DFT results

With DFT-r2SCAN, we obtain for copper hafnium arsenide (Cu₂HfAs₂) (space group P3̄m1) a formation energy per atom of -0.50 eV/atom.

Calculations on ordered Mo₀.₅W₀.₅C (space group P1̄) with DFT-PBEsol yield a formation energy per atom of 0.26 eV/atom.

Calculations on CrRh2 (space group P63/mmc) with r²SCAN+rVV10 yield a formation energy per atom of -0.01 eV/atom.

With DFT-PBEsol, we obtain for the Ni-Pt-Cu compound NiPtCu₈ (space group P2/m) a formation energy per atom of -0.04 eV/atom.